MgHg3S4 (R3m, rhombohedral), (0001) in-plane biaxial strain of +2.4%; hybrid DFT (HSE06); volume 26 Å³ per atom
CaSnC2O6 (R-3); DFT (PBEsol); formation energy -1.8 eV per atom